First-principles data

At the PBEsol on r2SCAN+rVV10 geometries level, TiO2:Sc,H (rutile, 1 Sc_Ti + 1 H_i in 8 f.u.) (stress-free P1 cell, most stable atomic arrangement found, axes from the ideal rutile unit cell (a ≤ b)) (remark: not checked against measurements) shows an average a-axis dynamical effective charge of titanium of 5.81 e, a site-averaged b-axis Born effective charge of titanium of 5.92 e, an avg. Ti Born effective charge (BEC, cc component) of 6.91 e, an average a-axis dynamical effective charge of scandium of 4.24 e, a site-averaged b-axis Born effective charge of scandium of 4.44 e and an avg. Sc Born effective charge (BEC, cc component) of 5.20 e.